First-principles data

Q: What does r2SCAN+rVV10 give for one N2 molecule on free-standing monolayer 1H-WS2 with two S vacancies, one in each face and as close as they can be (at the transition state for passing through) (remark: the top is a crossing of two spin states, not a saddle; the spin crossing may be too high; the gas bonds to the opening on its way, and may stay there; the molecule splits and forms again on the way; the molecule can also react with the sheet)?
A: The distance of its centre of mass from the sheet's mid-plane is 2.05 Å, the lateral distance of its centre of mass from the defect's centre is 0.15 Å, the acute angle between the molecule's axis and the sheet's normal is 5 degrees, the Bader charge of the molecule is -0.68 e, the shortest distance from the molecule's N to the sheet's W is 2.13 Å and the N-N bond length in the molecule is 1.172 Å.

Q: What does r2SCAN+rVV10 give for one O2 molecule on free-standing graphene with a divacancy (chemisorbed, molecule dissociated) (remark: bonds of the sheet break open; one such state, which may not be the lowest)?
A: The distance of its centre of mass from the sheet's mid-plane is 0.00 Å, the lateral distance of its centre of mass from the defect's centre is 0.00 Å, the Bader charge of the molecule's atoms together is -2.27 e, the shortest distance from the molecule's O to the sheet's C is 1.38 Å, the O-O distance between the molecule's formerly bonded atoms is 2.268 Å and the largest displacement of an atom of the sheet is 0.44 Å.

Task: estimate the r2SCAN+rVV10 result for a single H2 molecule on free-standing pristine H-phase MoTe2 monolayer (at the bottom of the physisorption potential well).
Answer: distance of its centre of mass from the sheet's mid-plane 5.42 Å, acute angle between the molecule's axis and the sheet's normal 8 degrees, Bader charge of the molecule -0.01 e, shortest distance from the molecule's H to the sheet's Te 3.74 Å, H-H bond length in the molecule 0.743 Å and largest displacement of an atom of the sheet 0.00 Å